Formula; Symmetry; System; Method; Remark; Result
(110) BaPdSi surface; P213; -; r²SCAN; on (110), S next to Ba, H to Pd; "barrier to splitting adsorbed H2S in r2SCAN 0.05 eV; transition-state energy for splitting H2S in r2SCAN -0.655 eV"
(210) Pd2Te surface; Pnma; -; r²SCAN; on (210), next to Pd; "barrier to splitting adsorbed H2S in r2SCAN 0.67 eV; barrier to splitting gaseous H2S in r2SCAN 0.30 eV; energy of H2S's fragments side by side in r2SCAN 0.07 eV; transition-state energy for splitting H2S in r2SCAN 0.296 eV"
Li2PdSn; F-43m; (111) surface; r²SCAN; on the first side of (111), S next to Li, H to Pd; barrier to splitting adsorbed H2S in r2SCAN 0.08 eV
(112) CaPdIn5 surface; P4/mmm; -; r²SCAN; on (112), nearest to Ca and In; "barrier to splitting adsorbed H2S in r2SCAN 0.53 eV; barrier to splitting gaseous H2S in r2SCAN 0.04 eV; transition-state energy for splitting H2S in r2SCAN 0.036 eV"
Pd4AuB; C2/c; (20-1) surface; r²SCAN; on (20−1), next to Pd; "barrier to splitting adsorbed H2S in r2SCAN 0.23 eV; transition-state energy for splitting H2S in r2SCAN -0.479 eV"
(103) BaPd2In5 surface; Immm; -; r²SCAN; on (103), S next to Ba and Pd, H to Pd; "barrier to splitting adsorbed H2S in r2SCAN 0.31 eV; energy of H2S's fragments side by side in r2SCAN -0.77 eV; transition-state energy for splitting H2S in r2SCAN -0.183 eV"
(0001) Ni3Ti-type ZrPd3 surface; -; -; r²SCAN; on the first side of (0001), S next to Zr, H to Pd and Zr; "barrier to splitting adsorbed H2S in r2SCAN 0.02 eV; transition-state energy for splitting H2S in r2SCAN -0.66 eV"
(010) YPd6Hg5 surface; Cmmm; -; r²SCAN; on (010), next to Pd; "barrier to splitting adsorbed H2S in r2SCAN 0.50 eV; barrier to splitting gaseous H2S in r2SCAN 0.03 eV; transition-state energy for splitting H2S in r2SCAN 0.027 eV"